DFT results

Within GGA-PBEsol, α-PbO2-type SnO2 (space group Pbcn) (-2.25% uniaxial strain along [100]) is found to have an energy relative to the unstrained cell of 2.528 meV/atom and a uniaxial stress, positive in tension of -2.902 GPa.